ordered Y$_{2}$As$_{0.5}$Sb$_{0.5}$Bi [No. 10] (at the lattice parameters of Sc$_{4}$AsSbBi$_{2}$) was studied in r²SCAN+SOC, where its theoretical VBM–CBM gap equals 0.0 eV.

Within HSE06+D3(BJ), Pt$_{2}$ZrS$_{3}$Se$_{3}$ [No. 8] is found to have an average volume per atom of 20 Å³/atom.

lanthanum lutetium oxide [No. 187] was studied in LDA, where its average volume per atom equals 19 Å³/atom.

Within HSE06, Ni$_{2}$Mo [No. 191] is found to have a compression modulus of 262 GPa.

Within r2SCAN, SrClBr [No. 166] (under biaxial strain of +0.5% in the (11-20) plane) is found to have an average volume per atom of 31 Å³/atom.

WMo2Ta [P4/mmm] was studied in PBEsol, where its average volume per atom equals 16 Å³/atom.

Within LDA, AlTi$_{2}$N [No. 194] (under biaxial strain of -1% in the (0001) plane) is found to have a density of states N(E) averaged over approximately E$_{F}$ ± 0.2 eV of 0.461 states/eV per atom.

BiLaLi$_{2}$Se$_{2}$S$_{2}$ [No. 10] was studied in PBEsol, where its harmonic mean of the directional hole effective masses equals 0.340 m₀, its Voigt–Reuss–Hill shear modulus equals 22.93 GPa, its Hill-averaged Young's modulus equals 58.31 GPa, its highest phonon frequency at q = 0 for the cell used in the calculation equals 278.4 cm-1, its ν$_{H}$ equals 0.271 and its polycrystalline P-wave velocity equals 3.716 km s⁻¹.